Calculated properties

Calculations on substrate-free 1L 2H-WS2 with one Cu adatom with HSE06 (remark: not checked against measurements) yield a formation energy for charge state q = 0, with μ_Cu from face-centered cubic Cu of 2.46 eV. With ωB97M-V//ωB97X-D3(BJ), we obtain for SiHBr⁻ formation by gas-phase elimination of atomic H from SiH2Br⁻ (remark: not checked against measurements) a dissociation energy at 0 K of 3.25 eV.